NaBi4Cu3W8O32 [P-1], (013) surface by r2SCAN → γ<sub>surf</sub> 0.48 J m-2
Sb<sub>3</sub>AsTe<sub>6</sub>(10-2) slab [P2<sub>1</sub>/m] by r2SCAN → γ<sub>surf</sub> 0.07 J m-2
PoO2 [Fm-3m], (211) surface by r2SCAN (remark: perhaps lowered by a distortion) → γ<sub>surf</sub> 0.60 J m-2
AgInTeSe(22-3) slab [Cc] by r2SCAN+rVV10 → γ<sub>surf</sub> 0.45 J m-2
Ca<sub>7</sub>Mg<sub>4</sub>CdO<sub>12</sub>(21-31) slab [P3m1] by r2SCAN → γ<sub>surf</sub> 1.11 J m-2
Ag<sub>2</sub>MgGeO<sub>4</sub>(10-1) slab [Pc] by r2SCAN (remark: may be polar) → γ<sub>surf</sub> 0.91 J m-2
Tl2PbBi [P4mm], (102) surface by r2SCAN → γ<sub>surf</sub> 0.30 J m-2
Th2Zn17-type Sm2Fe15Al2 [R-3m], (0001) surface by r2SCAN → γ<sub>surf</sub> 1.91 J m-2
CdAlBiTe(11-20) slab [R3m] by r2SCAN → γ<sub>surf</sub> 0.35 J m-2
Fe<sub>7</sub>Ni<sub>5</sub>(010) slab [Cmmm] by r2SCAN → γ<sub>surf</sub> 2.41 J m-2
Hf6IrN4 [Cmcm], (013) surface by r2SCAN → γ<sub>surf</sub> 2.10 J m-2
Ag<sub>2</sub>BeSnSe<sub>4</sub>(110) slab [I-42m] by r2SCAN+rVV10 (remark: may be polar) → γ<sub>surf</sub> 0.50 J m-2
Gd<sub>2</sub>Pt<sub>2</sub>Cd(110) slab [P4/mbm] by r2SCAN → γ<sub>surf</sub> 1.27 J m-2
PtICl(1-10) slab [P-1] by r2SCAN → γ<sub>surf</sub> 0.04 J m-2
SnSb3 [R-3m], (10-11) surface by r2SCAN+rVV10 → γ<sub>surf</sub> 0.47 J m-2
Nd<sub>8</sub>YCr<sub>7</sub>O<sub>24</sub>(20-3) slab [P-1] by r2SCAN → γ<sub>surf</sub> 1.49 J m-2
Ta<sub>3</sub>Al<sub>2</sub>C(211) slab [P4<sub>1</sub>32] by r2SCAN → γ<sub>surf</sub> 2.69 J m-2
USnTe<sub>4</sub>(013) slab [Imm2] by r2SCAN+rVV10 (remark: perhaps lowered by a distortion) → γ<sub>surf</sub> 0.31 J m-2
Ca3PdCu [R3], (02-21) surface by r2SCAN → γ<sub>surf</sub> 0.73 J m-2
Ti<sub>3</sub>PtC(101) slab [Imma] by r2SCAN → γ<sub>surf</sub> 2.42 J m-2
Mn<sub>2</sub>GaC MAX phase(10-12) slab [P6<sub>3</sub>/mmc] by r2SCAN+rVV10 → γ<sub>surf</sub> 1.92 J m-2
Pd<sub>2</sub>Pt(01-11) slab [P-3m1] by r2SCAN → γ<sub>surf</sub> 1.61 J m-2
Zr3Ni3Sb4 [I-43d], (321) surface, no spin by r2SCAN+rVV10 (remark: may be polar) → γ<sub>surf</sub> 1.64 J m-2
Cs<sub>8</sub>Cu<sub>16</sub>IrV<sub>7</sub>Se<sub>32</sub>(1-11) slab [P1] by r2SCAN+rVV10 → γ<sub>surf</sub> 0.22 J m-2
Ba<sub>2</sub>Pd<sub>9</sub>Sb<sub>3</sub>(11-1) slab [C2/c] by r2SCAN → γ<sub>surf</sub> 0.88 J m-2
MoCr<sub>2</sub>C(010) slab [Cmcm], spin-paired calculation by r2SCAN → γ<sub>surf</sub> 2.79 J m-2
MgHg<sub>2</sub>(111) slab [I4/mmm] by r2SCAN → γ<sub>surf</sub> 0.51 J m-2
Ti15ReS32 [Cm], (001) surface by r2SCAN → γ<sub>surf</sub> 0.42 J m-2
Mn<sub>11</sub>Sb<sub>8</sub>(001) slab [Pnma] by r2SCAN → γ<sub>surf</sub> 0.54 J m-2
Ca<sub>2</sub>ZnAs<sub>2</sub>(112) slab [Ibam] by r2SCAN → γ<sub>surf</sub> 0.68 J m-2
Ca<sub>3</sub>C<sub>3</sub>Cl<sub>2</sub>(131) slab [Cmcm] by r2SCAN (remark: may be polar) → γ<sub>surf</sub> 0.78 J m-2
FeGa7Al24N32 [Cm], (010) surface by r2SCAN → γ<sub>surf</sub> 2.43 J m-2